With HISS, we obtain for the (110) facet of tetragonal Nb3Ag2 in No. 139 (9.5 Å slab) (remark: doubtful: it includes the strain energy of another functional's geometry) a specific surface energy of 1.85 J m-2.

Calculations on the (001) facet of orthorhombic MgNiO3 in No. 62 (9.7 Å slab) with PET-OMat-S (machine-learned potential) yield a specific surface energy of 1.17 J m-2.

Calculations on the (11-20) facet of corundum-type In2O3 (8.3 Å slab) with MACE-MPA-0 (machine-learned potential) yield a specific surface energy of 1.21 J m-2.

Calculations on the (100) surface of Ir4Co5 in I4/mmm (7.7 Å film) with HSE06 (remark: doubtful: it includes the strain energy of another functional's geometry) yield a specific surface energy of 2.40 J m-2.

With r²SCAN, we obtain for the (110) facet of Ga-III in No. 139 (10.0 Å slab) a specific surface energy of 0.62 J m-2. In the lab, Ga (Cmce) shows a mean surface energy of 0.767 J/m² (283 to 293 K).

With HSE12, we obtain for the (11-20) facet of rhombohedral AlB3N4 in No. 160 (5.4 Å slab) (remark: doubtful: it includes the strain energy of another functional's geometry) a specific surface energy of 0.43 J m-2.

With HSE06, we obtain for the (11-20) surface of MgIr2Zn6 in R-3m (14.6 Å film) (remark: doubtful: it includes the strain energy of another functional's geometry) a specific surface energy of 1.04 J m-2.

Calculations on the (11-20) surface of In2Ga2P3As in P3m1 (10.1 Å film) with mBEEF (remark: doubtful: it includes the strain energy of another functional's geometry) yield a specific surface energy of 0.49 J m-2.